DFT results

HSE06 predicts that Ba2BeAs2 (Ibam, #72) has a computed band gap of 1.12 eV.

r2SCAN+rVV10 gives W3TeSe2S3 (Cm, #8) a computed band gap of 1.09 eV.

PBE gives ZnSO4 (P3121, #152) a mass density of 3.17 g/cc, an energy relative to the most stable decomposition products of 10 meV per atom and an E_coh of 4.18 eV atom⁻¹. Measurements on ZnSO4 (Pnma) find a cohesive energy of 2389 kJ/mol (enthalpy of atomisation at 298.15 K). Measurements on ZnSO4 (zinkosite, Pnma) find a density of 3.883 g/cm³ (298 K).

r2SCAN gives NaSrCu2F7 (C2/c, #15) a computed band gap of 1.25 eV.

r2SCAN+rVV10 predicts that Tl2Lu2SnS5 (R3m, #160) has a mass density of 6.95 g/cc, an energy relative to the most stable decomposition products of 32 meV per atom and an E_coh of 4.70 eV atom⁻¹.

r2SCAN+U gives Mn2PtO6 (P42/mnm) a spin polarisation of the current along its most favourable direction of 0.0 %, a largest altermagnetic band splitting of 0.00 eV, an average AM spin splitting of 0.000 eV and an altermagnetic (AM) stabilisation energy ΔE = min(E_non-AM) − min(E_AM) of -15.8 meV per magnetic atom.

r2SCAN+rVV10 predicts that Hf4C3Br2 (R-3m, #166) has a magnetic moment of 0.00 μB per atom.

r2SCAN+U+rVV10 predicts that Cs2FeCrBr6 (Cc, #9) has a formation enthalpy of -1.41 eV atom⁻¹.

PBEsol+DMFT at 600 K, paramagnetic gives Mg3Fe3O8 (C2/m, #12) (double counting: following, kelvin: 600) a max. long-lived local moment m_z (DMFT, PM phase) of 4.7 μB and a largest instantaneous local magnetic moment along one axis from DMFT of 4.70 μB.

r2SCAN predicts that ScTaN2 (R-3m, #166) (no spin) has a formation enthalpy of -1.72 eV atom⁻¹.

r2SCAN predicts that Li3AlS3 (C2, #5) has an electronic contribution to the dielectric constant from r2SCAN of 3.90.

r2SCAN+D4 gives C5H8O4Se3 (P1, #1) a formation enthalpy of -0.35 eV atom⁻¹.